{"formula": "Hf2Ti2CN3", "sg": "Cmmm, orthorhombic", "xc": "r2SCAN meta-GGA", "N(E) within ~0.2 eV of EF [states/eV per atom]": 0.337}
{"formula": "Zn5Se3Te2", "sg": "R3m, rhombohedral", "xc": "Stillinger-Weber (force field)", "remark": "without LO-TO splitting", "top zone-centre optical mode [cm⁻¹]": 321}
{"formula": "CsMgSbBr6", "sg": "P312, trigonal", "xc": "DFT-LDA", "modulus of rigidity (Hill average) [GPa]": 5.06, "VRH-averaged elastic modulus E [GPa]": 13.78, "elastic tensor component C11 [GPa]": 27.30, "elastic tensor component C12 [GPa]": 15.72, "elastic tensor component C13 [GPa]": 13.67}
{"formula": "HgInPS", "sg": "R3m, rhombohedral", "xc": "r2SCAN meta-GGA", "harmonic mean of the directional hole effective masses [m_e]": 0.157}
{"formula": "TiAuAl", "sg": "P-62m, hexagonal", "xc": "r2SCAN meta-GGA", "average volume per atom [Å³/atom]": 16.5}
{"formula": "TiAg", "sg": "Pmma", "xc": "rMS-RPBEl", "N(E) within ~0.2 eV of EF [states/eV per atom]": 0.805, "⟨vF⟩ [10⁵ m/s]": 3.530, "near-EF spin polarization [%]": 3.36, "highest spin magnetic moment among all atomic sites [μ_B]": 0.981}
{"formula": "Cs2ClBr", "sg": "P4/mmm, tetragonal", "xc": "TPSS", "calculated band gap [eV]": 4.99}
{"formula": "AlPO2S2", "sg": "P1, triclinic", "xc": "WC", "E_form [eV per atom]": -1.58}
{"formula": "Ti3Mo3Au2", "sg": "R32, rhombohedral", "xc": "WC", "calculated band gap [eV]": 0.00}
{"formula": "HfTi4ZrN6", "sg": "P4/mmm, tetragonal", "xc": "r2SCAN meta-GGA", "E_form [eV per atom]": -1.90}
{"formula": "SnSi3", "sg": "P-4m2, tetragonal", "case": "P = 1 GPa", "xc": "DFT (PBEsol)", "remark": "without LO-TO splitting", "top zone-centre optical mode [cm⁻¹]": 463}
{"formula": "TiIrGe", "sg": "P-6m2, hexagonal", "case": "uniaxial [0001] strain of +1.5%", "xc": "PET-OMat-S (machine-learned potential)", "average volume per atom [Å³/atom]": 15.5}